Simulation summary

At the r2SCAN level, an O atom (bonded to 3 Zn; to 1 Ga and 3 Zn without the defect; 3.35 Å from the defect) at interstitial H (charge +1; as a hydroxyl; nearest metals Ga at 2.3 Å, Zn at 2.4 Å, Ga at 3.3 Å, Zn at 3.3 Å and Zn at 3.4 Å) in amorphous oxide with a metal composition of In:Ga:Zn = 1:3:2 (remark: not checked against measurements; a learned potential made the glass; without the cell's charged background, about 0.2 eV higher per unit of positive charge; with the core hole its sign may differ) shows an initial-state ΔBE(O 1s) vs. the O mean in the defect-free film of -0.62 eV and an initial-state ΔBE(O 1s) vs. the same atom without the defect of -0.20 eV.

According to r2SCAN, an O atom (bonded to 2 In and 2 Zn; 3.38 Å from the defect) at an O vacancy (charge +2; the missing O was bonded to 1 In, 1 Ga and 2 Zn; nearest metals Zn at 2.6 Å, Zn at 2.9 Å, Ga at 3.1 Å, In at 3.1 Å and In at 3.4 Å) in amorphous oxide with a metal composition of In:Ga:Zn = 3:1:2 (remark: not checked against measurements; a learned potential made the glass; includes a lasting rearrangement of the glass; without the cell's charged background, about 0.2 eV higher per unit of positive charge; with the core hole its sign may differ) has an initial-state ΔBE(O 1s) vs. the O mean in the defect-free film of 0.17 eV and an initial-state ΔBE(O 1s) vs. the same atom without the defect of 0.32 eV.

According to r2SCAN, an O atom (bonded to 1 In, 1 Ga and 1 Zn; 3.21 Å from the defect) at an O vacancy (charge 0; the missing O was bonded to 1 In, 1 Ga and 1 Zn; nearest metals Zn at 2.2 Å, In at 2.2 Å, Ga at 2.6 Å, Zn at 3.2 Å and Zn at 3.3 Å) in a-InGaZnO4 at a low density of 5.53 g/cm³ (remark: not checked against measurements; a learned potential made the glass; it may ionize in a larger cell; with the core hole its sign may differ) has an initial-state ΔBE(O 1s) vs. the O mean in the defect-free film of 0.05 eV and an initial-state ΔBE(O 1s) vs. the same atom without the defect of 0.13 eV.

According to r2SCAN, an O atom (bonded to 3 In and 1 Zn; 3.26 Å from the defect) at interstitial H (charge -1; as a hydroxyl; nearest metals In at 2.5 Å, Zn at 2.7 Å, Zn at 2.7 Å, Zn at 2.7 Å and Zn at 2.7 Å) in amorphous In-Ga-Zn oxide (In:Ga:Zn = 1:1:4) (remark: not checked against measurements; a learned potential made the glass; metals trap two of the electrons, and in HSE06 such forms are almost never as stable as charge +1; includes a lasting rearrangement of the glass; without the cell's charged background, about 0.2 eV higher per unit of positive charge; with the core hole its sign may differ) has an initial-state ΔBE(O 1s) vs. the O mean in the defect-free film of -0.42 eV and an initial-state ΔBE(O 1s) vs. the same atom without the defect of -0.12 eV.